Calculated properties

* Te in place of Ge or Si at the interface of Si0.5Ge0.5 on Si(001), 0.84×10¹⁴ per cm²: DFT-r2SCAN (remark: the alloy is an ordered stand-in) impurity energy at the interface relative to the Si interior 0.02 eV, E(solute at interface) − E(solute in bulk Si$_{0.5}$Ge$_{0.5}$) -0.11 eV
* F as an interstitial at the interface of SiO2 on Si(110), abrupt model, 1.59×10¹⁴ per cm²: DFT-HSE06 (remark: another sort of site lies lower; an idealized interface; this method failed its lab check) impurity energy at the interface relative to the Si interior -1.22 eV, electron potential energy step due to the dopant, SiO$_{2}$ side minus Si side 0.27 eV
* W substituting for Ni at the NiSi$_{0.5}$Ge$_{0.5}$(10$\bar{1}$)/Si$_{0.5}$Ge$_{0.5}$(111) interface, 0.94×10¹⁴ cm⁻²: DFT-r2SCAN (remark: a nearly equal site gives another shift; an idealized interface; this method failed its lab check) E(solute at interface) − E(solute in bulk NiSi$_{0.5}$Ge$_{0.5}$) -0.70 eV, change in n-type Schottky barrier height (doped − undoped) 0.09 eV
* Cu_i at the Ge/Si(110) heterointerface, 0.8×10¹⁴ cm⁻²: DFT-r2SCAN (remark: another sort of site lies lower) impurity energy at the interface relative to the Si interior 0.03 eV, impurity energy at the interface relative to the Ge interior -0.39 eV